Formula & Space group & System & Functional & ²⁷Al nuclear quadrupole coupling constant (NQCC) [MHz] & Integrated spin magnetization in the atom's Voronoi volume [electrons] \\
\hline
wurtzite AlN & - & gold-for-aluminum substitution, charge +2, spin 1, about C3v symmetry, nucleus: Al with 4 N at 1.86 to 1.89 Å, 1.89 Å from the atom with the most spin, mean of 6 alike & PBEsol on HSE06 geometries & 4.49 & 0.009 \\
α-Al2O3 & R-3c, #167 & technetium-for-aluminum substitution, charge -1, spin 1/2, about C3 symmetry, nucleus: Al with 6 O at 1.81 to 1.99 Å, 3.52 Å from the atom with the most spin, mean of 3 alike & PBEsol on HSE06 geometries & -4.31 & 0.001 \\